Simulation summary

When the band of the antisymmetric C-H stretch of CH3 bonded to N (the lower in wavenumber of 2 such; 2 modes per cell) at the reacting site after the step N-H* + Hf(NEtMe)4 → N-Hf(NEtMe)3* + HNEtMe on β-phase Si₃N₄ (0001) surface with areal densities of 6.0 NH₂/nm² and 6.0 NH/nm² (1.5 nm² cell) is calculated with rev-vdW-DF2 (remark: not checked against measurements; the product may have lower forms), the per-cell infrared absorption intensity for light polarized normal to the surface is 36 km/mol.
When the band of the Si-Cl stretch of Cl bonded to Si (2 modes per cell) at the reacting site after the step SiH2Cl2(g) → SiH2Cl* + Cl* (at the two atoms of one dimer (bare Si and bare Ge)) on otherwise H-passivated Si(001)-(2×1) surface (2.4 nm² cell) is calculated with r2SCAN+rVV10 (remark: not checked against measurements; this method's intensities are noisy on Si and Ge, and weak ones by twofold or more; the product may have lower forms), the per-cell infrared absorption intensity for light polarized normal to the surface is 57 km/mol.